* reactant complex (RC) of the protolysis Si(CH₃)₂(OH)₂(g) + H₂O(g) → Si(CH₃)(OH)₃(g) + CH₄(g), singlet state: ωB97X-D3(BJ) entropy minus the summed entropies of the isolated reactants, all at 1 bar and 298 K -126.5 J/(mol K), total Hirshfeld charge of the reactant 1 fragment -0.01 e
* product complex for the gas-phase abstraction reaction TaI₅ + GeH₃ → TaI₄ + GeH₃I, total electron spin 1/2: ωB97X-D3(BJ) entropy minus the summed entropies of the isolated reactants, all at 1 bar and 298 K -137.3 J/(mol K), total Hirshfeld charge of the reactant 1 fragment -0.16 e, total spin population on the atoms of the first reactant 0.99
* product-side complex on the gas-phase ligand-exchange pathway from RuCl₄ + Zn(C₂H₅)₂ to Ru(C₂H₅)Cl₃ + Zn(C₂H₅)Cl, singlet state: ωB97X-D3(BJ) (remark: a ground state's spin is unsure) entropy minus the summed entropies of the isolated reactants, all at 1 bar and 298 K -189.4 J/(mol K)
* intermediate of the gas-phase ligand exchange Rh(MeCp)(chd) + Al(CH3)3 → Rh(CH3)(chd) + Al(MeCp)(CH3)2, singlet, with both the old and the new bonds; chd: 1,3-cyclohexadiene: ωB97X-D3(BJ) entropy minus the summed entropies of the isolated reactants, all at 1 bar and 298 K -198.3 J/(mol K), rhodium–aluminum interatomic distance for the additional bond joining the reactants 2.60 Å, Rh–Al Mayer BO (additional inter-reactant bond) 0.24, total Hirshfeld charge of the reactant 1 fragment 0.22 e
* pre-reactive complex in the gas-phase reaction of InCl₃ with CH₃C(O)OH forming In(CH₃C(O)O)Cl₂ and HCl, singlet state: ωB97X-D3(BJ) entropy minus the summed entropies of the isolated reactants, all at 1 bar and 298 K -155.7 J/(mol K), total Hirshfeld charge of the reactant 1 fragment -0.19 e
* association complex formed by WH₂Br₃ and SiH₄ in the gas phase before they exchange ligands to yield WH₃Br₂ and SiH₃Br, total electron spin 1/2: ωB97X-D3(BJ) entropy minus the summed entropies of the isolated reactants, all at 1 bar and 298 K -155.8 J/(mol K), tungsten–silicon interatomic distance for the additional bond joining the reactants 2.99 Å, W–Si Mayer BO (additional inter-reactant bond) 0.26, total Hirshfeld charge of the reactant 1 fragment -0.08 e, total spin population on the atoms of the first reactant 0.95
* reactant complex (RC) of the protolysis Sn(OH)₃Cl(g) + H₂O(g) → Sn(OH)₄(g) + HCl(g), singlet state: ωB97X-D3(BJ) entropy minus the summed entropies of the isolated reactants, all at 1 bar and 298 K -165.6 J/(mol K), total Hirshfeld charge of the reactant 1 fragment -0.19 e
* reactant complex of the gas-phase abstraction Cu(P(CH3)3)(acac) + CH3 → Cu(CH3C(O)CHC(CH2)O)(P(CH3)3) + CH4, doublet; acac: acetylacetonate: ωB97X-D3(BJ) entropy minus the summed entropies of the isolated reactants, all at 1 bar and 298 K -146.6 J/(mol K), copper–carbon interatomic distance for the additional bond joining the reactants 1.99 Å, Cu–C Mayer BO (additional inter-reactant bond) 0.89, total Hirshfeld charge of the reactant 1 fragment 0.28 e, total spin population on the atoms of the first reactant 0.74
* reactant complex of the gas-phase insertion Co(tmeda)Cl2 + SiF2 → Co(SiClF2)(tmeda)Cl, quartet; tmeda: tetramethylethylenediamine: ωB97X-D3(BJ) entropy minus the summed entropies of the isolated reactants, all at 1 bar and 298 K -165.8 J/(mol K), total Hirshfeld charge of the reactant 1 fragment 0.26 e, total spin population on the atoms of the first reactant 2.99
* reactant complex (RC) of NiCl₂ + CH₃C(O)OH → Ni(CH₃C(O)O)Cl + HCl, a gas-phase protolysis, spin triplet: ωB97X-D3(BJ) entropy minus the summed entropies of the isolated reactants, all at 1 bar and 298 K -135.0 J/(mol K), total Hirshfeld charge of the reactant 1 fragment -0.17 e, total spin population on the atoms of the first reactant 1.94
* reactant complex of the gas-phase oxidative addition Ru(dmbd)(CO)2 + PH3 → RuH(dmbd)(PH2)(CO)2, singlet; dmbd: 2,3-dimethylbutadiene: ωB97X-D3(BJ) entropy minus the summed entropies of the isolated reactants, all at 1 bar and 298 K -169.5 J/(mol K), total Hirshfeld charge of the reactant 1 fragment -0.13 e
* the product complex of the gas-phase ligand exchange Co(tmeda)Cl2 + Al(CH3)3 → Co(tmeda)(CH3)Cl + Al(CH3)2Cl, quartet; tmeda: tetramethylethylenediamine: ωB97X-D3(BJ) entropy minus the summed entropies of the isolated reactants, all at 1 bar and 298 K -179.4 J/(mol K), chlorine–aluminum interatomic distance for the additional bond joining the reactants 2.31 Å, Cl–Al Mayer BO (additional inter-reactant bond) 0.58, total Hirshfeld charge of the reactant 1 fragment 0.31 e, total spin population on the atoms of the first reactant 2.86